Computed values

crystal & space group & theory & remark & energy of mixing from Ir5Au and Ir5Co in the Cmmm structure [meV/atom] \\
\hline
Ir-Co-Au compound Ir10CoAu & C2/m, monoclinic & vdW-DF-C09 & doubtful: it includes the strain energy of another functional's geometry & 25.26 \\